Simulation summary

Sr2MgHfS5 (Cmc21) / DFT-r2SCAN / theoretical E$_g$ (nonpolar reference) 0.72 eV